Simulation summary

Task: estimate the r²SCAN result for VB (space group Fm-3m).
Answer: net moment 0.0 μB/atom

Task: estimate the r²SCAN result for La$_2$Al$_2$Ge (space group Cmcm) (remark: the magnetic order is undecided).
Answer: net moment 0.1 μB/atom

Q: What does r²SCAN+rVV10 give for Ra3Lu4O9 (space group R-3)?
A: The net moment is 0.0 μB/atom.

Q: What does r²SCAN give for CaHfSb2 (space group R-3m)?
A: The net moment is 0.0 μB/atom.

Q: What does r²SCAN give for WTc$_2$P$_{12}$ (space group C2/c)?
A: The net moment is 0.0 μB/atom.

Q: What does HSE give for AlVO4 (space group Cmcm)?
A: The net moment is 0.0 μB/atom.

Q: What does r²SCAN give for Er4OsBr4 (space group C2/c) (remark: 4f moments left out)?
A: The net moment is 0.0 μB/atom.

Task: estimate the DFT-LDA result for TlNiS (space group I4$_1$/a).
Answer: net moment 0.0 μB/atom

Q: What does r²SCAN give for Zr$_4$FeZn$_3$ (space group P4/mmm) (remark: the magnetic order is undecided)?
A: The net moment is 0.0 μB/atom.

Task: estimate the r²SCAN result for Ga$_2$AlP$_3$ (space group I$\bar{4}$m2).
Answer: net moment 0.0 μB/atom

Task: estimate the r²SCAN+rVV10 result for Sc$_3$AlC$_3$ (space group Pmma).
Answer: net moment 0.0 μB/atom

Q: What does vdW-DF-cx give for ZrMoO4 (space group C2/m)?
A: The net moment is 0.0 μB/atom.

Q: What does r²SCAN give for Cs2HfO3 (space group Cmcm)?
A: The net moment is 0.0 μB/atom.

Q: What does r²SCAN+rVV10 give for AgAu$_4$ (space group I4/m)?
A: The net moment is 0.0 μB/atom.

Q: What does HSE06+D3 give for RbSbB$_2$O$_6$ (space group Pmn2$_1$)?
A: The net moment is 0.0 μB/atom.

Task: estimate the HSE06+D3 result for HfSeS (space group P3m1).
Answer: net moment 0.0 μB/atom

Q: What does r²SCAN+rVV10 give for CaCu2Zn3 (space group P6/mmm)?
A: The net moment is 0.0 μB/atom.

Task: estimate the r²SCAN+rVV10 result for Tl2SbSe (space group P4/mmm).
Answer: net moment 0.0 μB/atom

Q: What does r²SCAN give for omega-phase Zr?
A: The net moment is 0.0 μB/atom.

Q: What does r²SCAN give for AcPdSi (space group P6$_3$/mmc)?
A: The net moment is 0.0 μB/atom.

Q: What does r²SCAN give for BaCuAs (space group P63/mmc)?
A: The net moment is 0.0 μB/atom.

Q: What does GGA-PBEsol give for ZrGeSb (space group P4/nmm)?
A: The net moment is 0.0 μB/atom.

Q: What does PBE0 give for MgBeTe2 (space group I-42d)?
A: The net moment is 0.0 μB/atom.

Task: estimate the r²SCAN result for Ca$_2$CoNi$_2$As$_3$ (space group Immm) (remark: the magnetic order is undecided).
Answer: net moment 0.1 μB/atom